First-principles data

Task: estimate the TM result for the (001) monoclinic YS2 surface (P21/c) (11.6 Å thick layer) (remark: doubtful: it includes the strain energy of another functional's geometry).
Answer: surface energy 0.94 J/m²

Q: What does SevenNet-0 (machine-learned potential) give for monoclinic Co4P4Te3Se (Pc)?
A: The volume is 16.2 Å³ per atom.

Q: What does PBEsol give for the (11-20) surface of TaRuGe (P-6m2) (8.5 Å film)?
A: The surface energy is 2.57 J/m².

Task: estimate the r²SCAN result for the (010) monoclinic Rb4IrO4 surface (C2/m) (6.5 Å thick layer) (remark: doubtful: two programs disagree under PBEsol).
Answer: electron affinity 0.52 eV

Q: What does r2SCAN+D3(BJ) give for Ba2RuAlO6 (Fm-3m) (remark: not the ground state)?
A: The formation energy is -2.58 eV per atom.

Q: What does r²SCAN give for the (100) surface of GaAlNAs (Pmn21) (6.9 Å film)?
A: The surface energy is 0.71 J/m².

Task: estimate the HSEsol result for aluminum incorporated on the zinc sublattice (AlZn) in tetragonal Ti2RuZn (P4/mmm) (1 in every 8 substituted).
Answer: density of states within about 0.4 eV of the Fermi level 0.306 states/eV per atom

Q: What does rMS-RPBEl give for the (001) tetragonal Ti6C2O surface (P42/mnm) (4.6 Å thick layer) (remark: doubtful: it includes the strain energy of another functional's geometry)?
A: The surface energy is 3.05 J/m².

Task: estimate the HSE06 result for a (110)-oriented slab of IrNiCuAl (thickness of about 8 Å, with substitution of the outermost Al by Ga).
Answer: work function 4.85 eV

Task: estimate the PBEsol result for PtNiSi (P4/nmm).
Answer: lowest optical phonon at the zone centre (negative if imaginary) 97.90 cm⁻¹

Task: estimate the HSEsol result for a sheet of ZrSnS2Te2 (Pm) (2 layers).
Answer: calculated band gap 0.00 eV

Task: estimate the HSE06 result for cubic CoAgAl2 (Fm-3m).
Answer: calculated band gap 0.00 eV

Q: What does MACE-MPA-0 (machine-learned potential) give for trigonal CrTiHfN3 (P3m1) (remark: not the ground state)?
A: The bulk modulus is 245 GPa.

Q: What does mBEEF give for trigonal ordered Hf0.5Ti0.5Te2 (P-3m1)?
A: The density of states within about 0.4 eV of the Fermi level is 0.373 states/eV per atom.

Task: estimate the r²SCAN result for Ga substituting for Ge (next to 3 Ir and 6 Mg) in MgIrGe (P-62m) (1 in 9).
Answer: lattice constant a 6.613 Å, lattice constant c 3.773 Å, mean distance from the doped site to its 9 nearest neighbours 2.668 Å and change in volume per atom -0.084 %

Q: What does HSE06 give for a neutral native oxygen interstitial (O_i) in orthorhombic SrMg2Ti2O7 (Imm2) (24-atom supercell, referenced to the pure elements) (remark: doubtful: it includes the strain energy of another functional's geometry)?
A: The formation energy is 1.51 eV.